Computed values

When Ti3SrBa2O9 [Amm2, #38] is calculated with PBEsol (remark: doubtful), the harmonic mean of the directional hole effective masses is 1.173 m_e.

When ordered Ga0.75Al0.25N [Amm2, #38] is calculated with revTPSS, the harmonic mean of the directional hole effective masses is 0.455 m_e.

We ran PBE on Al7P4As3 [R3m] and found that its harmonic mean of the directional hole effective masses is 0.306 m_e.

When ordered Sc0.6In0.4N [Immm, #71] is calculated with LDA, the harmonic mean of the directional hole effective masses is 0.518 m_e.

We ran r2SCAN on ordered Ga0.5Al0.5As0.25Sb0.75 [Pm, #6] and found that its harmonic mean of the directional hole effective masses is 0.137 m_e.

When ordered Sc0.5Al0.25Ga0.25N [P3m1, #156] (uniaxial strain ∥ [1-100]: -1.2%) is calculated with PBEsol, the harmonic mean of the directional hole effective masses is 3.944 m_e, the strain energy is 0.930 meV/atom and the axial stress under uniaxial loading (tensile positive) is -2.105 GPa.

We ran LDA on MnMgS2 [C2/m, #12] and found that its harmonic mean of the directional hole effective masses is 0.586 m_e and its max. atomic spin moment ms is 4.607 Bohr magnetons.

We ran PBE on ordered Ba0.5Sr0.5ZrO3 [Amm2, #38] (+2.4% biaxial strain parallel to (100)) and found that its harmonic mean of the directional hole effective masses is 1.465 m_e, its strain energy is 13.61 meV/atom and its half-trace of the in-plane stress tensor (compression negative) is 5.762 GPa.